DFT results

La2Zn6PbSi3 [P-6m2, no. 187] / PET-OMat-S (machine-learned potential) (remark: doubtful: the cell and its end members may not have kept one structure) / ΔE_mix vs. P6/mmm LaZn3Si2 and P6/mmm LaZn3Pb2: 35.94 meV per atom